Relaxed structures from a DFT study of these cases:
- the reaction Sc(NH3)* + NH3(g) → Sc(NH3)2* at a top Sc atom (originally bonded to 6 F) on ScF3(100) at its sixfold site
- the reaction Sc(NH3)2* + 3 F* → Sc vacancy + ScF3(NH3)2(g) at a top Sc atom (originally bonded to 6 F) on ScF3(100) at its sixfold site
- the reaction Sc* + 3 F* → Sc vacancy + ScF3(g) at a top Sc atom (originally bonded to 6 F) on ScF3(100) at its sixfold site
- the reaction Sc* + 3 F* + 2 NH3(g) → Sc vacancy + ScF3(NH3)2(g) at a top Sc atom (originally bonded to 6 F) on ScF3(100) at its sixfold site
- the etch reaction ScF3(s) + 2 NH3(g) → ScF3(NH3)2(g) of bulk ScF3 (Pm-3m)
- a top Sc atom (originally bonded to 6 F) carrying 1 NH3 on ScF3(100) at its sixfold site
- a top Sc atom (originally bonded to 6 F) carrying 2 NH3 on ScF3(100) at its sixfold site

They can include metastable forms and reference structures, such as a clean host or a free molecule. Learned potentials proposed many of the starting structures, and made any amorphous part.

A slab (F90H6N2Sc30), relaxed in r2SCAN+rVV10 with the first 35 atoms held:
128
Lattice="12.7155 0 0 0 12.7155 0 0 0 32.5" pbc="T T F"
F 8.837 1.39 6.002
F 1.21 3.934 6.002
F 6.298 6.477 6
F 11.379 9.02 6.001
F 3.749 11.561 6.002
Sc 8.912 1.263 7.825
Sc 1.282 3.806 7.824
Sc 6.368 6.349 7.822
Sc 11.455 8.892 7.823
Sc 3.825 11.435 7.824
F 10.866 0.598 7.906
F 0.639 1.844 7.917
F 3.237 3.141 7.907
F 5.725 4.387 7.915
F 8.323 5.684 7.906
F 10.812 6.931 7.918
F 0.694 8.227 7.903
F 3.183 9.474 7.919
F 5.78 10.771 7.904
F 8.268 12.017 7.918
F 4.487 0.663 8.087
F 6.963 1.904 8.101
F 9.573 3.205 8.089
F 12.049 4.447 8.099
F 1.943 5.748 8.091
F 4.419 6.989 8.096
F 7.029 8.292 8.088
F 9.506 9.533 8.1
F 12.117 10.835 8.087
F 1.877 12.076 8.102
Sc 0.005 0.001 8.293
Sc 5.091 2.544 8.293
Sc 10.177 5.087 8.293
Sc 2.548 7.63 8.292
Sc 7.634 10.173 8.293
F 9.011 1.1 9.952
F 1.339 3.696 10.016
F 6.417 6.23 9.974
F 11.518 8.756 9.964
F 3.889 11.313 9.954
F 12.637 0.127 10.22
F 5.007 2.715 10.201
F 10.105 5.254 10.204
F 2.473 7.779 10.207
F 7.556 10.334 10.207
F 4.479 0.629 11.949
Sc 8.912 1.26 11.89
F 7.006 1.902 11.872
F 9.564 3.17 11.93
Sc 6.368 6.347 11.925
Sc 11.452 8.886 11.909
Sc 3.823 11.438 11.897
Sc 1.29 3.801 12.014
F 12.075 4.451 12.007
F 1.942 5.731 12.002
F 4.46 7.002 12.008
F 7.013 8.265 11.971
F 9.536 9.538 11.968
F 12.094 10.797 11.967
F 1.906 12.074 12.01
F 0.633 1.882 12.247
F 3.203 3.143 12.24
F 5.736 4.453 12.238
F 8.262 5.708 12.18
F 10.808 6.995 12.232
F 0.629 8.254 12.22
F 3.184 9.548 12.179
F 5.72 10.793 12.205
F 8.271 12.083 12.239
F 10.798 0.613 12.254
Sc 5.113 2.527 12.257
Sc 10.184 5.069 12.256
Sc 2.552 7.622 12.266
Sc 7.637 10.162 12.262
Sc 0.003 12.696 12.295
F 8.761 1.511 13.938
F 1.219 3.987 14.006
F 6.331 6.539 14
F 11.346 9.078 13.97
F 3.77 11.615 13.952
F 5.352 2.308 14.19
F 10.122 4.932 14.215
F 2.65 7.611 14.228
F 7.695 9.995 14.222
F 0 12.44 14.271
F 0.675 1.827 15.744
Sc 8.86 1.253 15.824
F 3.256 3.144 15.779
Sc 6.373 6.36 15.909
Sc 11.432 8.905 15.868
Sc 3.828 11.469 15.85
F 10.689 0.446 16.026
F 8.201 12.107 16.001
Sc 1.347 3.781 16.057
F 12.101 4.375 16.139
F 5.765 4.487 16.07
F 10.825 7.025 16.12
F 0.589 8.303 16.083
F 3.151 9.633 16.127
F 5.664 10.744 16.095
F 1.946 5.721 16.217
F 8.231 5.688 16.168
F 1.978 12.139 16.235
F 4.513 0.547 16.31
Sc 5.095 2.543 16.313
F 9.647 3.01 16.332
Sc 10.213 5.047 16.336
F 4.531 7.006 16.33
F 9.588 9.512 16.299
F 12.036 10.755 16.343
Sc 12.702 0.055 16.356
F 7.085 1.906 16.356
Sc 2.551 7.632 16.354
F 7.028 8.19 16.355
Sc 7.625 10.154 16.351
H 11.43 2.229 17.596
F 1.403 3.364 17.902
N 12.071 1.565 18.026
F 4.956 2.682 18.138
F 10.196 5.056 18.177
F 2.401 7.944 18.169
F 7.639 10.404 18.175
H 1.049 10.903 18.212
H 0.165 2.145 18.287
N 0.584 11.781 18.427
H 11.619 1.256 18.88
H 12.527 11.551 19.044
H 1.238 12.336 18.972

A slab (F90H6N2Sc30), relaxed in r2SCAN+rVV10 with the first 35 atoms held:
128
Lattice="12.7155 0 0 0 12.7155 0 0 0 32.5" pbc="T T F"
F 8.837 1.39 6.002
F 1.21 3.934 6.002
F 6.298 6.477 6
F 11.379 9.02 6.001
F 3.749 11.561 6.002
Sc 8.912 1.263 7.825
Sc 1.282 3.806 7.824
Sc 6.368 6.349 7.822
Sc 11.455 8.892 7.823
Sc 3.825 11.435 7.824
F 10.866 0.598 7.906
F 0.639 1.844 7.917
F 3.237 3.141 7.907
F 5.725 4.387 7.915
F 8.323 5.684 7.906
F 10.812 6.931 7.918
F 0.694 8.227 7.903
F 3.183 9.474 7.919
F 5.78 10.771 7.904
F 8.268 12.017 7.918
F 4.487 0.663 8.087
F 6.963 1.904 8.101
F 9.573 3.205 8.089
F 12.049 4.447 8.099
F 1.943 5.748 8.091
F 4.419 6.989 8.096
F 7.029 8.292 8.088
F 9.506 9.533 8.1
F 12.117 10.835 8.087
F 1.877 12.076 8.102
Sc 0.005 0.001 8.293
Sc 5.091 2.544 8.293
Sc 10.177 5.087 8.293
Sc 2.548 7.63 8.292
Sc 7.634 10.173 8.293
F 8.992 1.137 9.957
F 1.365 3.7 9.956
F 6.456 6.226 9.974
F 11.528 8.828 10.009
F 3.863 11.316 9.964
F 12.636 0.09 10.223
F 4.999 2.708 10.206
F 10.076 5.192 10.206
F 2.479 7.781 10.206
F 7.554 10.304 10.205
Sc 8.908 1.266 11.898
F 6.982 1.89 11.943
Sc 1.282 3.812 11.9
Sc 6.372 6.348 11.924
F 4.462 6.976 11.921
Sc 3.823 11.436 11.909
F 4.44 0.646 11.958
F 9.533 3.176 11.984
F 12.076 4.423 11.977
F 1.911 5.724 11.991
F 6.997 8.266 12.027
Sc 11.46 8.891 12.008
F 9.526 9.534 12.002
F 1.903 12.064 12.042
F 0.667 1.908 12.118
F 10.837 6.962 12.137
F 12.086 10.832 12.133
F 10.808 0.655 12.247
F 3.184 3.191 12.228
F 5.746 4.442 12.222
F 8.267 5.721 12.232
F 0.673 8.272 12.232
F 3.215 9.537 12.233
F 5.726 10.823 12.158
F 8.287 12.083 12.183
Sc 0.009 0.008 12.301
Sc 5.092 2.534 12.257
Sc 10.182 5.076 12.27
Sc 2.569 7.619 12.265
Sc 7.642 10.169 12.261
F 8.746 1.433 13.956
F 1.161 3.911 13.965
F 6.258 6.491 14
F 11.326 8.895 13.997
F 3.817 11.623 13.972
F 5.164 2.369 14.223
F 10.208 4.909 14.226
F 2.8 7.392 14.198
F 7.602 10.146 14.225
F 0.14 0.149 14.282
F 0.698 8.162 15.789
F 12.205 10.811 15.778
Sc 8.876 1.32 15.852
Sc 1.244 3.803 15.87
Sc 6.349 6.359 15.911
Sc 3.834 11.409 15.867
F 10.815 0.816 16.042
F 3.114 3.125 16.038
Sc 11.524 8.866 16.048
F 3.273 9.525 16.026
F 5.755 4.451 16.118
F 10.816 6.971 16.083
F 9.599 9.584 16.132
F 8.207 5.728 16.178
F 5.712 10.856 16.195
F 8.414 12.136 16.181
F 4.37 0.56 16.326
F 7.006 1.822 16.323
F 0.644 1.941 16.288
Sc 5.062 2.52 16.346
F 9.443 3.145 16.292
F 12.111 4.379 16.255
F 1.92 5.603 16.326
Sc 2.548 7.59 16.316
F 6.977 8.218 16.288
Sc 7.687 10.161 16.349
F 1.946 11.962 16.282
Sc 10.171 5.095 16.372
F 4.513 6.904 16.379
Sc 12.671 12.651 16.365
H 10.355 11.642 17.604
F 11.785 9.123 17.903
N 11.263 11.802 18.036
F 2.433 7.853 18.131
H 1.892 0.847 18.211
F 4.851 2.612 18.176
F 10.176 5.037 18.209
F 7.76 10.351 18.183
H 11.565 10.855 18.303
N 0.986 0.445 18.432
H 11.074 12.32 18.889
H 0.501 1.126 19.009
H 1.159 12.348 19.017

A slab (F90H6N2Sc30), relaxed in r2SCAN+rVV10 with the first 35 atoms held:
128
Lattice="12.7155 0 0 0 12.7155 0 0 0 32.5" pbc="T T F"
F 8.837 1.39 6.002
F 1.21 3.934 6.002
F 6.298 6.477 6
F 11.379 9.02 6.001
F 3.749 11.561 6.002
Sc 8.912 1.263 7.825
Sc 1.282 3.806 7.824
Sc 6.368 6.349 7.822
Sc 11.455 8.892 7.823
Sc 3.825 11.435 7.824
F 10.866 0.598 7.906
F 0.639 1.844 7.917
F 3.237 3.141 7.907
F 5.725 4.387 7.915
F 8.323 5.684 7.906
F 10.812 6.931 7.918
F 0.694 8.227 7.903
F 3.183 9.474 7.919
F 5.78 10.771 7.904
F 8.268 12.017 7.918
F 4.487 0.663 8.087
F 6.963 1.904 8.101
F 9.573 3.205 8.089
F 12.049 4.447 8.099
F 1.943 5.748 8.091
F 4.419 6.989 8.096
F 7.029 8.292 8.088
F 9.506 9.533 8.1
F 12.117 10.835 8.087
F 1.877 12.076 8.102
Sc 0.005 0.001 8.293
Sc 5.091 2.544 8.293
Sc 10.177 5.087 8.293
Sc 2.548 7.63 8.292
Sc 7.634 10.173 8.293
F 8.978 1.156 10.021
F 1.362 3.685 9.97
F 6.414 6.233 9.981
F 11.528 8.808 9.959
F 3.879 11.275 9.968
F 12.647 0.122 10.224
F 4.972 2.723 10.191
F 10.098 5.193 10.205
F 2.498 7.796 10.209
F 7.546 10.348 10.2
F 4.405 0.666 11.815
F 6.949 8.283 11.849
Sc 1.288 3.819 11.913
Sc 11.444 8.892 11.905
Sc 3.828 11.457 11.911
Sc 8.905 1.24 12.017
F 6.963 1.858 11.979
F 12.08 4.398 11.978
F 1.87 5.755 11.985
Sc 6.37 6.354 11.955
F 4.423 6.941 12.045
F 9.519 9.481 11.979
F 1.892 12.03 11.981
F 9.518 3.18 12.058
F 5.785 4.419 12.118
F 10.87 6.97 12.131
F 12.048 10.823 12.075
F 0.703 1.903 12.229
Sc 5.094 2.533 12.21
F 3.199 3.239 12.23
F 8.289 5.748 12.218
F 0.648 8.318 12.171
F 5.725 10.858 12.237
F 8.322 12.021 12.219
F 10.845 0.665 12.274
Sc 10.182 5.066 12.256
Sc 2.551 7.645 12.259
F 3.232 9.55 12.256
Sc 7.62 10.137 12.254
Sc 0.018 12.712 12.296
F 8.726 1.331 14.02
F 1.248 4.013 13.989
F 6.371 6.653 13.981
F 11.341 8.932 13.97
F 3.76 11.789 13.98
F 4.957 2.039 14.143
F 10.352 5.014 14.211
F 2.506 7.581 14.228
F 7.603 9.811 14.188
F 0.231 12.598 14.281
F 5.561 4.386 14.791
F 10.795 0.449 15.751
Sc 1.315 3.887 15.887
Sc 6.229 6.059 15.866
Sc 11.374 8.839 15.873
Sc 3.845 11.647 15.886
F 8.154 11.894 15.906
Sc 5.194 2.811 15.995
F 8.154 5.484 16.029
Sc 8.847 1.082 16.061
F 0.843 1.934 16.066
F 9.654 2.998 16.115
F 3.146 9.741 16.057
F 5.615 10.812 16.111
F 6.979 1.989 16.195
F 4.393 6.843 16.189
F 10.831 6.944 16.159
F 0.558 8.328 16.197
F 11.99 10.743 16.194
Sc 12.661 0.034 16.342
F 3.219 3.318 16.27
Sc 10.12 4.954 16.311
F 1.827 5.757 16.32
Sc 2.556 7.739 16.329
F 6.882 7.961 16.312
F 9.527 9.388 16.299
Sc 7.522 9.964 16.311
F 4.47 0.787 16.434
F 12.156 4.284 16.354
F 1.984 12.192 16.386
F 5.737 4.423 17.151
H 11.641 2.334 17.549
F 9.112 0.892 17.926
N 11.797 1.433 17.997
F 7.489 10.128 18.141
F 10.139 4.988 18.154
F 2.511 7.992 18.159
H 0.797 10.765 18.155
H 10.853 1.134 18.275
N 0.338 11.64 18.395
H 12.323 1.629 18.842
H 12.198 11.4 18.886
H 0.941 12.106 19.065

A slab (F90H6N2Sc30), relaxed in r2SCAN+rVV10 with the first 35 atoms held:
128
Lattice="12.7155 0 0 0 12.7155 0 0 0 32.5" pbc="T T F"
F 8.837 1.39 6.002
F 1.21 3.934 6.002
F 6.298 6.477 6
F 11.379 9.02 6.001
F 3.749 11.561 6.002
Sc 8.912 1.263 7.825
Sc 1.282 3.806 7.824
Sc 6.368 6.349 7.822
Sc 11.455 8.892 7.823
Sc 3.825 11.435 7.824
F 10.866 0.598 7.906
F 0.639 1.844 7.917
F 3.237 3.141 7.907
F 5.725 4.387 7.915
F 8.323 5.684 7.906
F 10.812 6.931 7.918
F 0.694 8.227 7.903
F 3.183 9.474 7.919
F 5.78 10.771 7.904
F 8.268 12.017 7.918
F 4.487 0.663 8.087
F 6.963 1.904 8.101
F 9.573 3.205 8.089
F 12.049 4.447 8.099
F 1.943 5.748 8.091
F 4.419 6.989 8.096
F 7.029 8.292 8.088
F 9.506 9.533 8.1
F 12.117 10.835 8.087
F 1.877 12.076 8.102
Sc 0.005 0.001 8.293
Sc 5.091 2.544 8.293
Sc 10.177 5.087 8.293
Sc 2.548 7.63 8.292
Sc 7.634 10.173 8.293
F 8.995 1.142 9.957
F 1.367 3.705 9.957
F 6.458 6.229 9.973
F 11.53 8.828 10.01
F 3.87 11.318 9.963
F 12.631 0.091 10.223
F 4.994 2.704 10.205
F 10.074 5.19 10.207
F 2.475 7.776 10.206
F 7.546 10.301 10.205
Sc 8.909 1.267 11.899
F 6.984 1.895 11.94
Sc 1.282 3.813 11.902
Sc 6.373 6.349 11.923
F 4.463 6.978 11.917
Sc 3.823 11.437 11.909
F 4.445 0.645 11.965
F 9.537 3.176 11.991
F 12.077 4.427 11.976
F 1.914 5.723 12.001
F 7.001 8.266 12.035
Sc 11.461 8.893 12.008
F 9.528 9.537 11.995
F 1.904 12.067 12.031
F 0.665 1.908 12.112
F 10.836 6.963 12.139
F 12.09 10.831 12.133
F 3.184 3.19 12.23
F 5.746 4.443 12.215
F 8.267 5.721 12.234
F 0.672 8.27 12.235
F 3.214 9.538 12.224
F 5.725 10.821 12.168
F 8.285 12.085 12.173
Sc 0.011 0.008 12.3
F 10.809 0.653 12.25
Sc 5.093 2.535 12.257
Sc 10.183 5.078 12.271
Sc 2.57 7.619 12.265
Sc 7.644 10.17 12.261
F 8.741 1.422 13.957
F 1.154 3.899 13.967
F 6.248 6.484 13.998
F 11.32 8.899 13.998
F 3.8 11.615 13.972
F 5.166 2.377 14.222
F 10.211 4.913 14.23
F 2.812 7.405 14.198
F 7.621 10.159 14.225
F 0.152 0.152 14.281
F 0.701 8.164 15.782
F 12.212 10.813 15.773
Sc 8.88 1.323 15.855
Sc 1.244 3.803 15.872
Sc 6.349 6.362 15.909
Sc 3.837 11.413 15.868
F 10.822 0.82 16.031
F 3.112 3.124 16.048
Sc 11.53 8.87 16.049
F 3.278 9.529 16.049
F 5.747 4.457 16.117
F 10.813 6.977 16.083
F 9.607 9.598 16.145
F 8.205 5.726 16.179
F 5.719 10.866 16.178
F 8.422 12.143 16.209
F 4.373 0.565 16.321
F 7.009 1.828 16.315
F 0.641 1.943 16.298
Sc 5.065 2.523 16.346
F 9.45 3.147 16.298
F 12.116 4.39 16.269
F 1.931 5.604 16.307
Sc 2.549 7.592 16.317
F 6.986 8.222 16.263
Sc 7.689 10.164 16.348
F 1.95 11.967 16.284
Sc 10.171 5.102 16.376
F 4.521 6.92 16.391
Sc 12.675 12.653 16.365
H 10.358 11.635 17.579
F 11.798 9.129 17.902
N 11.257 11.805 18.025
F 2.412 7.829 18.133
H 1.889 0.841 18.227
F 4.872 2.61 18.178
F 10.166 5.059 18.214
F 7.726 10.327 18.185
H 11.563 10.862 18.302
N 0.982 0.433 18.439
H 11.052 12.328 18.871
H 0.49 1.109 19.016
H 1.154 12.334 19.021

A slab (F90H6N2Sc30), relaxed in r2SCAN+rVV10 with the first 35 atoms held:
128
Lattice="12.7155 0 0 0 12.7155 0 0 0 32.5" pbc="T T F"
F 8.837 1.39 6.002
F 1.21 3.934 6.002
F 6.298 6.477 6
F 11.379 9.02 6.001
F 3.749 11.561 6.002
Sc 8.912 1.263 7.825
Sc 1.282 3.806 7.824
Sc 6.368 6.349 7.822
Sc 11.455 8.892 7.823
Sc 3.825 11.435 7.824
F 10.866 0.598 7.906
F 0.639 1.844 7.917
F 3.237 3.141 7.907
F 5.725 4.387 7.915
F 8.323 5.684 7.906
F 10.812 6.931 7.918
F 0.694 8.227 7.903
F 3.183 9.474 7.919
F 5.78 10.771 7.904
F 8.268 12.017 7.918
F 4.487 0.663 8.087
F 6.963 1.904 8.101
F 9.573 3.205 8.089
F 12.049 4.447 8.099
F 1.943 5.748 8.091
F 4.419 6.989 8.096
F 7.029 8.292 8.088
F 9.506 9.533 8.1
F 12.117 10.835 8.087
F 1.877 12.076 8.102
Sc 0.005 0.001 8.293
Sc 5.091 2.544 8.293
Sc 10.177 5.087 8.293
Sc 2.548 7.63 8.292
Sc 7.634 10.173 8.293
F 8.967 1.151 9.986
F 1.368 3.749 9.981
F 6.455 6.24 9.97
F 11.605 8.81 10.01
F 3.848 11.355 9.971
F 12.635 0.088 10.209
F 4.909 2.684 10.2
F 10.084 5.18 10.21
F 2.442 7.735 10.209
F 7.536 10.304 10.199
F 9.572 9.652 11.732
F 6.982 2.006 11.81
Sc 1.279 3.815 11.931
Sc 6.359 6.346 11.916
F 4.482 7.074 11.915
Sc 3.818 11.438 11.927
Sc 8.881 1.281 11.954
F 12.12 4.558 12.022
Sc 11.442 8.913 12.002
F 5.702 10.703 12.042
F 1.933 12.173 11.995
F 4.553 0.6 12.057
F 0.529 1.962 12.078
F 9.635 3.157 12.06
F 2.01 5.691 12.107
F 10.708 7.03 12.128
F 7.063 8.239 12.073
F 12.186 10.805 12.147
F 10.752 0.531 12.183
Sc 5.093 2.533 12.241
F 5.633 4.478 12.182
F 8.225 5.634 12.229
F 3.103 9.57 12.181
Sc 7.668 10.162 12.22
Sc 12.709 0.023 12.261
F 3.145 3.087 12.252
Sc 10.182 5.097 12.273
Sc 2.555 7.632 12.255
F 0.625 8.178 12.273
F 8.167 12.1 12.254
F 8.466 1.5 13.939
F 1.177 3.816 14.027
F 6.217 6.431 13.996
F 11.291 8.969 14.03
F 8.457 9.742 14.042
F 3.749 11.523 14.023
F 0.334 0.136 14.205
F 5.214 2.4 14.216
F 10.27 5.09 14.232
F 2.876 7.538 14.2
F 6.244 10.664 14.556
F 10.845 1.122 14.889
H 1.937 11.904 15.367
F 11.676 11.079 15.733
Sc 4.732 11.172 15.702
Sc 9.045 1.345 15.827
F 0.816 8.494 15.766
F 8.422 12.061 15.839
Sc 1.314 3.824 15.931
Sc 6.379 6.344 15.896
Sc 7.836 10.141 15.873
Sc 12.192 0.237 16.144
F 3.156 3.046 16.074
F 6.994 8.274 16.086
Sc 11.555 9.017 16.08
F 3.586 9.626 16.107
F 4.62 0.37 16.182
F 9.522 3.249 16.164
F 5.795 4.439 16.168
F 1.999 5.683 16.235
F 8.26 5.83 16.16
F 10.959 7.088 16.185
Sc 5.184 2.458 16.32
F 12.202 4.495 16.297
Sc 2.612 7.685 16.281
N 1.649 12.042 16.332
F 7.119 1.811 16.355
F 0.551 2.007 16.43
Sc 10.241 5.179 16.363
F 4.569 6.962 16.41
F 9.552 9.483 16.539
H 1.686 11.15 16.816
H 2.288 12.698 16.77
F 6.221 10.751 17.01
F 10.384 0.697 17.195
F 12.064 9.49 17.838
F 4.902 2.431 18.136
F 2.43 7.961 18.085
F 10.13 5.159 18.197
H 12.262 11.248 18.335
N 12.41 12.267 18.349
H 0.545 12.434 18.875
H 11.646 12.672 18.879
